Calculated properties

At the r²SCAN level, La4AsP3 in Pm-3m (temperature: 300) shows a thermopower of the undoped material at 300 K agreed on by both scattering models of -91 uV/K.
According to r²SCAN, Li₂BaMg₂Si₂ in #166 (temperature: 300) has a thermopower of the undoped material at 300 K agreed on by both scattering models of -12 uV/K.
According to r²SCAN, Bi₂TeCl in #166 (temperature: 300) has a thermopower of the undoped material at 300 K agreed on by both scattering models of -64 uV/K.